Zr2Rh5AlB2 (P4/mbm) was studied in r2SCAN, where its dNN(Rh–B) equals 2.22 angstrom, its dNN(Zr–B) equals 2.62 angstrom and its dNN(Rh–Al) equals 2.63 angstrom.
Within r2SCAN, Zn3Ga (Pm-3m) is found to have a dNN(Zn–Ga) of 2.77 angstrom and a first-neighbor distance r(Zn–Zn) of 2.77 angstrom.
LaScMg6 (P4/mmm) was studied in r2SCAN, where its first-neighbor distance r(Mg–Mg) equals 3.13 angstrom, its dNN(Sc–Mg) equals 3.13 angstrom and its dNN(La–Mg) equals 3.35 angstrom.
NiMn₂Fe₃(PO₄)₆ (P1) was studied in r2SCAN+U, where its dNN(P–O) equals 1.50 angstrom, its dNN(Fe–O) equals 1.88 angstrom, its dNN(Ni–O) equals 1.88 angstrom and its dNN(Mn–O) equals 1.97 angstrom.
C₂₀H₁₄Co (P1̄) was studied in r2SCAN+rVV10, where its dNN(C–H) equals 1.08 angstrom, its first-neighbor distance r(C–C) equals 1.37 angstrom and its dNN(Co–C) equals 1.98 angstrom.
Within r2SCAN, Cs₃Rb₃ZnF₈ (R3̄m) is found to have a dNN(Zn–F) of 2.09 angstrom, a dNN(Rb–F) of 2.74 angstrom and a dNN(Cs–F) of 2.90 angstrom.
LaMgIn₆ (P4/mmm) was studied in r2SCAN, where its dNN(Mg–In) equals 3.19 angstrom, its first-neighbor distance r(In–In) equals 3.20 angstrom and its dNN(La–In) equals 3.39 angstrom.
TaI4 (C2/m) was studied in r2SCAN+rVV10, where its dNN(Ta–I) equals 2.70 angstrom.